{"compound": "slab model of the monoclinic ZrO2 (111) surface (P21/c, free-standing, 5 cation layers)", "system": "surface oxygen replaced by fluorine (2 F per O), 4 O exchanged per side per 49 Å²", "method": "one-shot HSE06 on r2SCAN+rVV10 orbitals and geometries", "remark": "not checked against measurements", "surface energy (mean of both faces, relative to the crystal and free HF and H2O at 0 K) [J/m²]": -0.8, "energy relative to the bulk monoclinic (P21/c) phase and free HF and H2O at 0 K [meV per cation]": -241.4, "energy change from the bare film (per O replaced by 2 F, taking up HF and giving off H2O, negative if favorable) [eV]": -1.561, "change in ionisation energy from the bare film (from the bulk band edge, mean of both faces) [eV]": 2.58}